Simulation summary

When AlTaO4 [#30] is calculated with r2SCAN (remark: signs depend on the cell's orientation), the piezoelectric polarisation per unit strain, e15 is -1.02 C/m², the piezoelectric polarisation per unit strain, e24 is 1.41 C/m², the piezoelectric polarisation per unit strain, e31 is -0.62 C/m², the piezoelectric polarisation per unit strain, e32 is 0.28 C/m² and the piezoelectric polarisation per unit strain, e33 is -0.70 C/m². When MnGaAlSe4 [#82] is calculated with r²SCAN+rVV10 and HSE06 (remark: signs depend on the cell's orientation), the piezoelectric polarisation per unit strain, e14 is 0.09 C/m², the piezoelectric polarisation per unit strain, e15 is 0.01 C/m², the piezoelectric polarisation per unit strain, e31 is -0.01 C/m² and the piezoelectric polarisation per unit strain, e36 is 0.15 C/m². When Sn2IF3 [C2221] is calculated with r2SCAN (remark: signs depend on the cell's orientation), the piezoelectric polarisation per unit strain, e14 is -0.13 C/m², the piezoelectric polarisation per unit strain, e25 is -0.02 C/m² and the piezoelectric polarisation per unit strain, e36 is 0.07 C/m². When MgHgZn2Se4 [#121] is calculated with r²SCAN+rVV10 and r²SCAN (remark: signs depend on the cell's orientation), the piezoelectric polarisation per unit strain, e14 is 0.24 C/m² and the piezoelectric polarisation per unit strain, e36 is 0.13 C/m². When Ag2SiSe3 [#9] is calculated with r²SCAN+rVV10 and r²SCAN (remark: signs depend on the cell's orientation), the piezoelectric polarisation per unit strain, e11 is 0.01 C/m², the piezoelectric polarisation per unit strain, e12 is 0.19 C/m², the piezoelectric polarisation per unit strain, e13 is 0.18 C/m², the piezoelectric polarisation per unit strain, e15 is -0.06 C/m², the piezoelectric polarisation per unit strain, e24 is -0.14 C/m² and the piezoelectric polarisation per unit strain, e26 is 0.05 C/m². When ZnAl2Se2S2 [C2] is calculated with r2SCAN (remark: signs depend on the cell's orientation), the piezoelectric polarisation per unit strain, e14 is -0.01 C/m², the piezoelectric polarisation per unit strain, e16 is 0.13 C/m², the piezoelectric polarisation per unit strain, e21 is 0.14 C/m², the piezoelectric polarisation per unit strain, e22 is 0.00 C/m², the piezoelectric polarisation per unit strain, e23 is -0.11 C/m² and the piezoelectric polarisation per unit strain, e25 is 0.00 C/m². We ran r²SCAN+rVV10 and r²SCAN on CdZn4Te5 [P3m1] (remark: signs depend on the cell's orientation) and found that its piezoelectric polarisation per unit strain, e15 is -0.03 C/m², its piezoelectric polarisation per unit strain, e22 is 0.05 C/m², its piezoelectric polarisation per unit strain, e31 is -0.03 C/m² and its piezoelectric polarisation per unit strain, e33 is -0.07 C/m². We ran r²SCAN+rVV10 and HSE06 on Ni(O2)2F2 [#29] (remark: signs depend on the cell's orientation) and found that its piezoelectric polarisation per unit strain, e15 is -0.02 C/m², its piezoelectric polarisation per unit strain, e24 is 0.01 C/m², its piezoelectric polarisation per unit strain, e31 is 0.01 C/m², its piezoelectric polarisation per unit strain, e32 is -0.01 C/m² and its piezoelectric polarisation per unit strain, e33 is 0.10 C/m². We ran r2SCAN on Na10SrSn12 [#217] (remark: signs depend on the cell's orientation) and found that its piezoelectric polarisation per unit strain, e14 is -0.16 C/m². We ran r2SCAN on BaSrMg2F8 [#82] (remark: signs depend on the cell's orientation) and found that its piezoelectric polarisation per unit strain, e14 is -0.20 C/m², its piezoelectric polarisation per unit strain, e15 is -0.18 C/m², its piezoelectric polarisation per unit strain, e31 is -0.04 C/m² and its piezoelectric polarisation per unit strain, e36 is 0.03 C/m². We ran r2SCAN on Pb3ZrTi2O9 [#25] (remark: signs depend on the cell's orientation) and found that its piezoelectric polarisation per unit strain, e15 is -6.58 C/m², its piezoelectric polarisation per unit strain, e24 is -4.80 C/m², its piezoelectric polarisation per unit strain, e31 is -1.03 C/m², its piezoelectric polarisation per unit strain, e32 is -1.12 C/m² and its piezoelectric polarisation per unit strain, e33 is -3.00 C/m². When MgGaAlTeSe3 [#1] is calculated with r²SCAN+rVV10 and r²SCAN (remark: signs depend on the cell's orientation), the piezoelectric polarisation per unit strain, e31 is 0.01 C/m², the piezoelectric polarisation per unit strain, e32 is -0.05 C/m², the piezoelectric polarisation per unit strain, e33 is 0.03 C/m², the piezoelectric polarisation per unit strain, e34 is -0.01 C/m², the piezoelectric polarisation per unit strain, e35 is 0.05 C/m² and the piezoelectric polarisation per unit strain, e36 is -0.18 C/m². When ScSnNbO6 [P42nm] is calculated with r2SCAN (remark: signs depend on the cell's orientation), the piezoelectric polarisation per unit strain, e15 is 0.41 C/m², the piezoelectric polarisation per unit strain, e31 is 0.60 C/m² and the piezoelectric polarisation per unit strain, e33 is 0.14 C/m². When CaLa2HfO6 [R3] is calculated with r2SCAN (remark: signs depend on the cell's orientation), the piezoelectric polarisation per unit strain, e11 is -0.13 C/m², the piezoelectric polarisation per unit strain, e14 is -0.04 C/m², the piezoelectric polarisation per unit strain, e15 is -0.54 C/m², the piezoelectric polarisation per unit strain, e22 is -0.10 C/m², the piezoelectric polarisation per unit strain, e31 is -0.70 C/m² and the piezoelectric polarisation per unit strain, e33 is -2.21 C/m². When GaPOS3 [#1] is calculated with r2SCAN (remark: signs depend on the cell's orientation), the piezoelectric polarisation per unit strain, e31 is 0.14 C/m², the piezoelectric polarisation per unit strain, e32 is -0.16 C/m², the piezoelectric polarisation per unit strain, e33 is -0.03 C/m², the piezoelectric polarisation per unit strain, e34 is 0.00 C/m², the piezoelectric polarisation per unit strain, e35 is 0.03 C/m² and the piezoelectric polarisation per unit strain, e36 is 0.17 C/m². When CaAg2SnS4 [#121] is calculated with r²SCAN+rVV10 and r²SCAN (remark: signs depend on the cell's orientation), the piezoelectric polarisation per unit strain, e14 is -0.29 C/m² and the piezoelectric polarisation per unit strain, e36 is -0.59 C/m². When rhombohedral perovskite BiAlO3 is calculated with r2SCAN (remark: signs depend on the cell's orientation), the piezoelectric polarisation per unit strain, e15 is 4.34 C/m², the piezoelectric polarisation per unit strain, e22 is 1.07 C/m², the piezoelectric polarisation per unit strain, e31 is 2.57 C/m² and the piezoelectric polarisation per unit strain, e33 is 4.57 C/m². When KNdP4O12 [#4] is calculated with r2SCAN (remark: signs depend on the cell's orientation), the piezoelectric polarisation per unit strain, e14 is 0.11 C/m², the piezoelectric polarisation per unit strain, e16 is -0.04 C/m², the piezoelectric polarisation per unit strain, e21 is 0.12 C/m², the piezoelectric polarisation per unit strain, e22 is 0.33 C/m², the piezoelectric polarisation per unit strain, e23 is -0.05 C/m² and the piezoelectric polarisation per unit strain, e25 is 0.14 C/m². When MnTa3(PO4)6 [#1] is calculated with r²SCAN+U and HSE06 (remark: signs depend on the cell's orientation), the piezoelectric polarisation per unit strain, e31 is 0.09 C/m², the piezoelectric polarisation per unit strain, e32 is 0.06 C/m², the piezoelectric polarisation per unit strain, e33 is -0.01 C/m², the piezoelectric polarisation per unit strain, e34 is -0.02 C/m², the piezoelectric polarisation per unit strain, e35 is 0.05 C/m² and the piezoelectric polarisation per unit strain, e36 is -0.01 C/m². We ran r²SCAN+U and HSE06 on MnSb3(PO4)6 [#1] (remark: signs depend on the cell's orientation) and found that its piezoelectric polarisation per unit strain, e21 is 0.03 C/m², its piezoelectric polarisation per unit strain, e22 is -0.01 C/m², its piezoelectric polarisation per unit strain, e23 is 0.04 C/m², its piezoelectric polarisation per unit strain, e24 is -0.09 C/m², its piezoelectric polarisation per unit strain, e25 is -0.08 C/m² and its piezoelectric polarisation per unit strain, e26 is -0.02 C/m². When Zn2SiO4 [I-42m] is calculated with r2SCAN (remark: signs depend on the cell's orientation), the piezoelectric polarisation per unit strain, e14 is 0.42 C/m² and the piezoelectric polarisation per unit strain, e36 is 0.56 C/m². When LiMnFeF6 [#150] is calculated with r²SCAN+U and HSE06 (remark: signs depend on the cell's orientation), the piezoelectric polarisation per unit strain, e11 is 0.04 C/m² and the piezoelectric polarisation per unit strain, e14 is 0.20 C/m². We ran r2SCAN on Mg2GaSbN4 [#31] (remark: signs depend on the cell's orientation) and found that its piezoelectric polarisation per unit strain, e15 is 0.40 C/m², its piezoelectric polarisation per unit strain, e24 is 0.31 C/m², its piezoelectric polarisation per unit strain, e31 is 0.47 C/m², its piezoelectric polarisation per unit strain, e32 is 0.61 C/m² and its piezoelectric polarisation per unit strain, e33 is -1.22 C/m². We ran r2SCAN on RhAsS [#198] (remark: signs depend on the cell's orientation) and found that its piezoelectric polarisation per unit strain, e14 is -0.13 C/m². We ran r2SCAN on alpha-eucryptite (LiAlSiO4) (remark: signs depend on the cell's orientation) and found that its piezoelectric polarisation per unit strain, e11 is 0.00 C/m², its piezoelectric polarisation per unit strain, e14 is 0.00 C/m², its piezoelectric polarisation per unit strain, e15 is -0.04 C/m², its piezoelectric polarisation per unit strain, e22 is 0.02 C/m², its piezoelectric polarisation per unit strain, e31 is -0.06 C/m² and its piezoelectric polarisation per unit strain, e33 is 0.13 C/m². When B4 MgS is calculated with r2SCAN (remark: signs depend on the cell's orientation), the piezoelectric polarisation per unit strain, e15 is -0.19 C/m², the piezoelectric polarisation per unit strain, e31 is -0.26 C/m² and the piezoelectric polarisation per unit strain, e33 is 0.62 C/m². When NaYMgWO6 [#4] is calculated with r2SCAN (remark: signs depend on the cell's orientation), the piezoelectric polarisation per unit strain, e34 is 0.55 C/m² and the piezoelectric polarisation per unit strain, e36 is -0.02 C/m². When Ba2BiInS5 [#36] is calculated with r²SCAN+rVV10 and r²SCAN (remark: signs depend on the cell's orientation), the piezoelectric polarisation per unit strain, e15 is 0.44 C/m², the piezoelectric polarisation per unit strain, e24 is 0.15 C/m², the piezoelectric polarisation per unit strain, e31 is 0.05 C/m², the piezoelectric polarisation per unit strain, e32 is 0.34 C/m² and the piezoelectric polarisation per unit strain, e33 is -0.08 C/m². We ran r²SCAN and HSE06 on Cs4Cu3F10 [C2] (remark: signs depend on the cell's orientation) and found that its piezoelectric polarisation per unit strain, e14 is -0.01 C/m², its piezoelectric polarisation per unit strain, e16 is -0.01 C/m², its piezoelectric polarisation per unit strain, e21 is -0.05 C/m², its piezoelectric polarisation per unit strain, e22 is -0.06 C/m², its piezoelectric polarisation per unit strain, e23 is 0.05 C/m² and its piezoelectric polarisation per unit strain, e25 is 0.03 C/m². We ran r2SCAN on Y3CuGeS7 [#173] (remark: signs depend on the cell's orientation) and found that its piezoelectric polarisation per unit strain, e14 is 0.07 C/m², its piezoelectric polarisation per unit strain, e15 is 0.25 C/m², its piezoelectric polarisation per unit strain, e31 is 0.32 C/m² and its piezoelectric polarisation per unit strain, e33 is -1.78 C/m². We ran r2SCAN on ZnGa4As4S [#160] (remark: signs depend on the cell's orientation) and found that its piezoelectric polarisation per unit strain, e15 is -0.12 C/m², its piezoelectric polarisation per unit strain, e22 is -0.17 C/m², its piezoelectric polarisation per unit strain, e31 is -0.14 C/m² and its piezoelectric polarisation per unit strain, e33 is 0.17 C/m². We ran r²SCAN and PBEsol+U on stannite-type Cu2FeGeSe4 (remark: signs depend on the cell's orientation) and found that its piezoelectric polarisation per unit strain, e14 is -0.13 C/m² and its piezoelectric polarisation per unit strain, e36 is -0.01 C/m².